Simulation summary

SnMgO2 (tin magnesium oxide) in P4mm, at 3 GPa by PBE+D3(BJ) => unit-cell edge length a 3.835 Å, lattice constant c 4.190 Å, density 4.716 g/cm^3, mean nearest-neighbour (NN) spacing 2.045 Å
MgTe in P63mc, at 1.5 GPa by DFT (PBE) => unit-cell edge length a 4.544 Å, lattice constant c 14.81 Å, density 3.811 g/cm^3, mean nearest-neighbour (NN) spacing 2.780 Å, minimum first-shell distance around Te 2.778 Å, maximum first-shell Te–neighbour separation r_max 2.783 Å; vs measured: MgTe (wurtzite, P63mc) at ambient pressure: density = 3.85 g/cm³